DFT results

WTi2Ru5 in Fmm2, No. 42; PBEsol (remark: without LO-TO splitting); highest zone-center phonon 301 cm-1
VRhCo4 in F-43m, No. 216; OFR2 (remark: doubtful); density of states within about 0.2 eV of the Fermi level 1.334 states/eV per atom; spin polarisation near the Fermi level -60.99 %; largest spin moment on one atom 1.661 μB
Hg2ZnSeTe2 in Imm2, No. 44, uniaxial strain ∥ [100]: -1.2%; SOGGA11; volume 34 Å³/atom
MgCu2In in P4/mmm, No. 123; HSE06; volume 16 Å³/atom
Ni4Sn5Ge3 in P-43m, +2.4% uniaxial strain along [001]; PBEsol+DMFT; largest lasting moment of a d shell in the paramagnet 0.037 μB; largest instantaneous moment of a d shell 0.957 μB; mass enhancement of the quasiparticles 1.136
CaLiP in P6_3/mmc, No. 194; HSE06; calculated band gap 1.9 eV
BaCaN4 in C2, -3% biaxial strain in the (001) plane, other dimensions held; r²SCAN; mean distance to the nearest neighbour 1.631 Å; shortest distance from Ca to its first shell of neighbours 2.310 Å; longest distance from Ca to its first shell of neighbours 2.739 Å
Li2TeSeO6F2 in Cm; DD-r2SCANH; calculated band gap 7.4 eV
RbNaMgO2 in C2/c, No. 15; HSE12; calculated smallest direct gap 4.719 eV
SrClBr in R-3m, No. 166, -0.5% (11-20) biaxial strain; HSE06; calculated band gap 5.9 eV
CaNiCuSi2 in I-4m2, No. 119; HSE06; formation energy -0.5 eV/atom
YNiZnSi2 in I-4m2, No. 119; LAK; volume 16 Å³/atom
BaSrS2O8 in R-3; vdW-DF-cx; volume 14 Å³/atom
NaCd2InSe4 in I-42m, No. 121; r²SCAN; electron effective mass 0.15 m_e
In3GaAsPSb2 in Cm, No. 8, -1.5% (001) biaxial strain; HISS; calculated band gap 0.5 eV
Pd6Au2CdAg3 in I4mm, No. 107; TM; volume 16 Å³/atom